Compound	System	Method	Remark	Result
Si(100)-(2×1), with one Cl on each dimer atom	etch step (*Si)2(*SiCl)SiCl + H2O(g) + H2O(g) → (*Si)2(*SiCl)Si(OH) + HCl(g) + H2O(g) (H2O replacing Cl, with a second H2O as the proton's relay), 1.18 nm² cell	transition-state theory on HSE06-D3(BJ)//r²SCAN+rVV10 with a ωB97M-V cluster correction	r2SCAN+rVV10 missed its lab check on barriers; the products lie above the transition state	log10 of the rate constant in s⁻¹ for reaction from the adsorbed state at 25 °C 8.2; log10 of the rate constant in s⁻¹ for reaction from the adsorbed state at 250 °C 10.0; log10 of the rate constant in s⁻¹ for reaction from the adsorbed state at 600 °C 10.9
Si(001)-(2×1):H with one Ge atom in the nearest like top-layer position not directly bonded to the reaction site, which is itself not part of the H coverage	reaction Si2H6(g) → SiH3* + SiH3* (dissociative adsorption) at the two atoms of one dimer (bare Si and bare Si), 2.36 nm² surface cell	transition-state theory on HSE06-D3(BJ)//r²SCAN+rVV10 with a ωB97M-V cluster correction	r2SCAN+rVV10 missed its lab check on barriers	log10 of the rate constant in s⁻¹ from the adsorbed state at 800 °C 10.0; log10 of the rate constant in s⁻¹ from the adsorbed state at 1000 °C 10.3
hydroxylated α-cristobalite SiO2(101) with 4.9 single silanols per nm²	reaction O-H* + Mn(EtCp)2 → O-Mn(EtCp)* + EtCpH (first ligand exchange), 1.63 nm² surface cell	transition-state theory on RPBE//r²SCAN+rVV10	r2SCAN+rVV10 missed its lab check on barriers; a higher saddle may lie on the way; a spin crossing wasn't calculated; the products lie above the transition state	log10 of the rate constant in s⁻¹ from the adsorbed state at 100 °C -3.4; log10 of the rate constant in s⁻¹ from the adsorbed state at 200 °C 0.2; log10 of the rate constant in s⁻¹ from the adsorbed state at 300 °C 2.6; log10 of the rate constant in s⁻¹ from the adsorbed state at 400 °C 4.3